Crystal & Space group & System & Method & Result \\
\hline
monoclinic KRbAuBr$_3$F & Pm, no. 6 & - & HSE06 & lowest zone-centre optic mode frequency (negative when imaginary) 42.54 cm-1 \\
Ni6Ge2Si & P-62m & -1% biaxial strain in the (0001) plane & PBEsol & (0001) out-of-plane strain 2.246 % \\
epsilon1-Cu$_3$Ge & Pmmn, no. 59 & +1.5% biaxial strain in the (001) plane, other dimensions held & HSE06 & electronic density of states near the Fermi level (within about 0.2 eV) 0.203 states/eV per atom; strain energy per atom 4.832 meV atom⁻¹; average in-plane stress (σ$_{xx}$ + σ$_{yy}$)/2 (tensile > 0) 3.857 GPa \\
In4GaNSb4 & R3m & - & PET-MAD-S 1.6 (machine-learned potential) & lowest zone-centre optic mode frequency (negative when imaginary) 14.92 cm-1 \\
rhombohedral NaEuS$_2$ & R-3m, no. 166 & - & r²SCAN & cell volume per atom 23.8 Å3/atom \\
monoclinic ordered Cd$_{0.25}$Zn$_{0.75}$S$_{0.5}$Te$_{0.5}$ & Pm, no. 6 & - & HSE06 & lattice parameter a 7.219 Å; lattice parameter b 4.174 Å; c-axis length 7.251 Å; crystallographic density D$_x$ 5.067 g/cm^3; mean nearest-neighbour (NN) spacing 2.447 Å; cell angle beta (conventional cell) 109.7 deg \\
trigonal Ba$_3$Mg$_2$Cu$_2$As$_4$ & P-3m1, no. 164 & - & vdW-DF3-opt1 & formation enthalpy -0.89 eV atom⁻¹ \\
Ba2LaNbO6 & R-3 & -1.6% biaxial strain in the (0001) plane & GAM & mean electronic dielectric constant ε$_∞$ 4.800; static refractive index n(0) averaged over directions 2.191; birefringence (n$_e$ − n$_o$) -0.021 \\